First-principles data

SrCaSn (100)/monoclinic HfZrO₄ (001) [ferroelectric hafnia (100)] was studied in r2SCAN+rVV10 with HSE06 band edges, where its valence band offset of SrCaSn with respect to HfZrO₄ equals 5.06 eV and its conduction band offset of SrCaSn with respect to HfZrO₄ equals -0.0382 eV.
Within r2SCAN+rVV10 with HSE06 band edges, SiO₂ (001) [I4̄2d]/AgSbF₆ (100) is found to have a valence band offset of SiO₂ with respect to AgSbF₆ of -1.74 eV and a conduction band offset of SiO₂ with respect to AgSbF₆ of 2.75 eV.
I-42d CdGeAs2(101) on Pn-3m Cu2O(110) was studied in r2SCAN+rVV10 with HSE06 band edges, where its valence band offset of CdGeAs₂ with respect to Cu₂O equals 0.335 eV and its conduction band offset of CdGeAs₂ with respect to Cu₂O equals -1.16 eV.
SrO₂ (001)/TeO₃ (011̄2) was studied in r2SCAN+rVV10 with HSE06 band edges, where its valence band offset of SrO₂ with respect to TeO₃ equals 2.12 eV and its conduction band offset of SrO₂ with respect to TeO₃ equals 3.67 eV.
Within r2SCAN+rVV10 with HSE06 band edges, Ga₂AsP (100) [zincblende (110)]/Ag₂O (110) is found to have a valence band offset of Ga₂AsP with respect to Ag₂O of 0.796 eV and a conduction band offset of Ga₂AsP with respect to Ag₂O of 1.52 eV.
Within r2SCAN+rVV10 with HSE06 band edges, Sr₂B₂O₅ (100)/CuGaSe₂ (101), fit 2 is found to have a valence band offset of Sr₂B₂O₅ with respect to CuGaSe₂ of -2.42 eV and a conduction band offset of Sr₂B₂O₅ with respect to CuGaSe₂ of 2.39 eV.
In₂Si₂O₇ (110)/InPS₄ (100) was studied in r2SCAN+rVV10 with HSE06 band edges, where its valence band offset of In₂Si₂O₇ with respect to InPS₄ equals -1.26 eV and its conduction band offset of In₂Si₂O₇ with respect to InPS₄ equals 0.0551 eV.
Within r2SCAN+rVV10 with HSE06 band edges, Bi₂Te₃ (0001)/BaMg₂As₂ (0001) is found to have a valence band offset of Bi₂Te₃ with respect to BaMg₂As₂ of -0.759 eV and a conduction band offset of Bi₂Te₃ with respect to BaMg₂As₂ of -2.07 eV.
Fm-3m NiO(100) on P213 ZrOS(100) was studied in r2SCAN+rVV10 with HSE06 band edges, where its valence band offset of NiO with respect to ZrOS equals -0.472 eV and its conduction band offset of NiO with respect to ZrOS equals 0.674 eV.
cubic CdSe (110)/RuSb₂ (010) was studied in r2SCAN+rVV10 with HSE06 band edges, where its valence band offset of CdSe with respect to RuSb₂ equals -0.662 eV and its conduction band offset of CdSe with respect to RuSb₂ equals 0.207 eV.
Within r2SCAN+rVV10 with HSE06 band edges, P213 RuGe(100) on C2/m HgCdO2(11-1) is found to have a valence band offset of RuGe with respect to HgCdO₂ of 1.47 eV and a conduction band offset of RuGe with respect to HgCdO₂ of 0.166 eV.
Pnma BiCuS2(001) on P21/c Ba2TiO4(001) was studied in r2SCAN+rVV10 with HSE06 band edges, where its valence band offset of BiCuS₂ with respect to Ba₂TiO₄ equals 0.826 eV and its conduction band offset of BiCuS₂ with respect to Ba₂TiO₄ equals -3.74 eV.
Within r2SCAN+rVV10 with HSE06 band edges, Fm-3m KH(100) on P4mm PbTiO3(100) is found to have a valence band offset of KH with respect to PbTiO₃ of -0.411 eV and a conduction band offset of KH with respect to PbTiO₃ of 1.24 eV.
Within r2SCAN+rVV10 with HSE06 band edges, SnO₂ (110)/Cu₂CdSnTe₄ (101) is found to have a valence band offset of SnO₂ with respect to Cu₂CdSnTe₄ of -2.95 eV and a conduction band offset of SnO₂ with respect to Cu₂CdSnTe₄ of -0.613 eV.
MoO₃ (100)/cubic HfO₂ (110) was studied in r2SCAN+rVV10 with HSE06 band edges, where its valence band offset of MoO₃ with respect to HfO₂ equals -1.89 eV and its conduction band offset of MoO₃ with respect to HfO₂ equals -4.12 eV.
P212121 GeF2(101) on R-3m BaTiF6(11-20) was studied in r2SCAN+rVV10 with HSE06 band edges, where its valence band offset of GeF₂ with respect to BaTiF₆ equals 3.12 eV and its conduction band offset of GeF₂ with respect to BaTiF₆ equals 1.62 eV.